Bi2Ta2O7 in Fd-3m | PET-OMat-S (machine-learned potential) | lowest Γ-point phonon frequency excluding acoustic modes (imaginary reported as negative): -53.96 cm^-1
Zn8Sn in #139 | PET-OMat-S (machine-learned potential) | lowest Γ-point phonon frequency excluding acoustic modes (imaginary reported as negative): 32.40 cm^-1
SrPtPb in #187 | MACE-MPA-0 (machine-learned potential) | lowest Γ-point phonon frequency excluding acoustic modes (imaginary reported as negative): 55.72 cm^-1
HgIn7 in Fm-3m | SevenNet-l3i5 (machine-learned potential) | lowest Γ-point phonon frequency excluding acoustic modes (imaginary reported as negative): -36.39 cm^-1
Zr4AuIn3 in #123 | SevenNet-0 (machine-learned potential) | lowest Γ-point phonon frequency excluding acoustic modes (imaginary reported as negative): 37.70 cm^-1
C5H4Br2OS2 in #15, external pressure of 3 GPa | r²SCAN+D3(BJ) | lowest Γ-point phonon frequency excluding acoustic modes (imaginary reported as negative): 53.60 cm^-1
PbTl2Se2O8 in #166 | DFT-PBEsol | lowest Γ-point phonon frequency excluding acoustic modes (imaginary reported as negative): -41.25 cm^-1 | mean high-frequency relative permittivity: 4.301 | orientationally averaged refractive index in the long-wavelength limit: 2.074 | Δn (n_e − n_o): 0.011
Al2SiSe in #166 | MACE-MPA-0 (machine-learned potential) | lowest Γ-point phonon frequency excluding acoustic modes (imaginary reported as negative): 61.46 cm^-1
CrHf2Pd in #225 | DFT-PBEsol | lowest Γ-point phonon frequency excluding acoustic modes (imaginary reported as negative): 147.8 cm^-1
BaMg6Cu2Au2 in #38 | PET-OMAD-S (machine-learned potential) | lowest Γ-point phonon frequency excluding acoustic modes (imaginary reported as negative): 61.56 cm^-1
LiVPtHg in #216 | DFT-PBEsol | lowest Γ-point phonon frequency excluding acoustic modes (imaginary reported as negative): 151.3 cm^-1
Ti3VC3N in #160 | PET-MAD-S 1.6 (machine-learned potential) | lowest Γ-point phonon frequency excluding acoustic modes (imaginary reported as negative): 155.0 cm^-1
Bi2STeH2 in #164 | WC | lowest Γ-point phonon frequency excluding acoustic modes (imaginary reported as negative): -209.8 cm^-1
V2Mn3CoPb2 in R3m | DFT-PBEsol | lowest Γ-point phonon frequency excluding acoustic modes (imaginary reported as negative): 78.47 cm^-1
CoCu4 in #84 | EAM (force field) | lowest Γ-point phonon frequency excluding acoustic modes (imaginary reported as negative): 121.4 cm^-1
SrHg2P2 in #164 | PET-MAD-S 1.6 (machine-learned potential) | lowest Γ-point phonon frequency excluding acoustic modes (imaginary reported as negative): 45.32 cm^-1
CaZnSe2 in #122 | WC | lowest Γ-point phonon frequency excluding acoustic modes (imaginary reported as negative): 45.94 cm^-1
HfZr2Ni4As4 in #6 | SevenNet-l3i5 (machine-learned potential) | lowest Γ-point phonon frequency excluding acoustic modes (imaginary reported as negative): 68.72 cm^-1
ordered GaP0.25As0.25Sb0.5 in #38 | DFT-PBEsol | lowest Γ-point phonon frequency excluding acoustic modes (imaginary reported as negative): 42.90 cm^-1 | reflectance R at λ = 589 nm: 41.18 % | refractive index n (λ = 589 nm): 4.204 | Im(ñ) at 589 nm: 1.228 | refractive index n (λ = 193 nm): 0.897 | Im(ñ) at 193 nm: 2.474
Ca2GeS4 in #11 | MACE-MPA-0 (machine-learned potential) | lowest Γ-point phonon frequency excluding acoustic modes (imaginary reported as negative): -78.98 cm^-1
UAsTe in #129, biaxial ε_∥ = +1.5%, (001) plane | DFT-PBEsol | lowest Γ-point phonon frequency excluding acoustic modes (imaginary reported as negative): 51.68 cm^-1
Na2AgCoCl6 in #164 | PET-OMat-S (machine-learned potential) | lowest Γ-point phonon frequency excluding acoustic modes (imaginary reported as negative): -77.07 cm^-1
AuRhO2 in #194 | SevenNet-0 (machine-learned potential) | lowest Γ-point phonon frequency excluding acoustic modes (imaginary reported as negative): 43.13 cm^-1
Pb2Sn4BeCdTe8 in Fmmm | PET-MAD-S 1.6 (machine-learned potential) | lowest Γ-point phonon frequency excluding acoustic modes (imaginary reported as negative): -164.2 cm^-1
Al5N4As in #166 | PET-OMAD-S (machine-learned potential) | lowest Γ-point phonon frequency excluding acoustic modes (imaginary reported as negative): 88.98 cm^-1
Ga6AsSb5 in #25 | DFT-PBEsol | lowest Γ-point phonon frequency excluding acoustic modes (imaginary reported as negative): 42.76 cm^-1
Co6Li2CdSi3 in Cmmm | PET-OMat-S (machine-learned potential) | lowest Γ-point phonon frequency excluding acoustic modes (imaginary reported as negative): 117.2 cm^-1
ordered Mg0.125Zn0.875S0.5Se0.5 in #156 | PET-OMat-S (machine-learned potential) | lowest Γ-point phonon frequency excluding acoustic modes (imaginary reported as negative): 25.62 cm^-1
YSc2SiC in #123 | MACE-MPA-0 (machine-learned potential) | lowest Γ-point phonon frequency excluding acoustic modes (imaginary reported as negative): 64.84 cm^-1
RaAs2O6 in P-31m | PET-MAD-S 1.6 (machine-learned potential) | lowest Γ-point phonon frequency excluding acoustic modes (imaginary reported as negative): 87.76 cm^-1
BiSb2Te4 in #166 | r²SCAN+rVV10 | lowest Γ-point phonon frequency excluding acoustic modes (imaginary reported as negative): 38.17 cm^-1
methane (CH4) in #217, external pressure of 1.5 GPa | DFT (LDA) (remark: doubtful: the pseudopotential, basis or grid may have caused an error) | lowest Γ-point phonon frequency excluding acoustic modes (imaginary reported as negative): 272.2 cm^-1